First-principles data

LDA predicts that Mo₂CB (R3̄m, #166) has a DOS within ~0.2 eV of EF of 0.350 states/eV per atom and a mean Fermi speed of 4.212 10⁵ m/s.
PBE+D3(BJ) predicts that TiSnS₂Se₂ (P2/m, #10) has a DOS within ~0.2 eV of EF of 0.253 states/eV per atom.
LDA gives MoGeSi (I4mm, #107) (-1.5% uniaxial strain along [001]) (remark: doubtful) a DOS within ~0.2 eV of EF of 0.100 states/eV per atom.
SCAN gives ordered Ta₀.₆Nb₀.₄C (Cm, #8) a DOS within ~0.2 eV of EF of 0.764 states/eV per atom.
PBEsol gives ordered Sn₀.₃Ge₀.₇ (R3m, #160) (+0.75% biaxial strain in the (0001) plane) a DOS within ~0.2 eV of EF of 0.105 states/eV per atom, a strain energy Es of 1.249 meV atom⁻¹ and an avg. in-plane stress (+ = tension) of 0.835 GPa.
WC predicts that Ag4CuNiIn2 (Pmm2) has a DOS within ~0.2 eV of EF of 0.404 states/eV per atom.
PBEsol predicts that HfVSi₂ (Pmn2₁, #31) has a DOS within ~0.2 eV of EF of 0.623 states/eV per atom.
AM05 predicts that fcc cadmium has a DOS within ~0.2 eV of EF of 0.359 states/eV per atom.
r2SCAN predicts that LiTi₃S₆ (P3̄m1, #164) (+3% biaxial strain in the (0001) plane, other dimensions held) has a DOS within ~0.2 eV of EF of 0.446 states/eV per atom.
r2SCAN predicts that epsilon-tantalum nitride (P6̄2m, #189) (-1.5% biaxial strain in the (10-10) plane) has a DOS within ~0.2 eV of EF of 0.084 states/eV per atom, a strain energy Es of 11.24 meV atom⁻¹ and an avg. in-plane stress (+ = tension) of -10.50 GPa.
PBEsol predicts that ordered Sn₀.₅Ge₀.₂₅Si₀.₂₅ (Pmm2, #25) has a DOS within ~0.2 eV of EF of 0.063 states/eV per atom.
PBE gives PdTeSe (C2/m) (-0.75% uniaxial strain along [010]) a DOS within ~0.2 eV of EF of 0.461 states/eV per atom, a strain energy Es of 0.300 meV atom⁻¹ and a uniaxial stress σ (positive in tension) of -0.550 GPa.
PW91 gives SrWO2Se (P4/mmm) a DOS within ~0.2 eV of EF of 0.546 states/eV per atom.
r2SCAN gives SnGeSi (Imm2, #44) (+1% uniaxial strain along [100]) (remark: doubtful) a DOS within ~0.2 eV of EF of 0.026 states/eV per atom.
PBEsol gives Y2MnCoO6 (P-6m2) (-1% biaxial strain in the (11-20) plane) (remark: not the ground state; doubtful: the cells may differ in a second way, such as a distortion that only some of them made, so their differences needn't come from the stated change) a DOS within ~0.2 eV of EF of 0.323 states/eV per atom, a spin polarization P close to the Fermi level of -70.25 %, a maximum spin magnetic moment on a single atom of 3.040 μB, a strain energy Es of -2.016 meV atom⁻¹ and an avg. in-plane stress (+ = tension) of -2.182 GPa.
PBEsol gives FeNiO₂ (P4/mmm, #123) a DOS within ~0.2 eV of EF of 0.890 states/eV per atom, a mean Fermi speed of 2.059 10⁵ m/s, a spin polarization P close to the Fermi level of -57.35 % and a maximum spin magnetic moment on a single atom of 3.544 μB.